Crystal; Symmetry; Method; Calculated energy gap [eV]
K₂LiV₅O₁₄·5H₂O; P1̄; GW (G₀W₀@r²SCAN); 4.29
Sr₇Sn₂₃Sb₂O₃₂; P1; HSE06 hybrid DFT; 1.42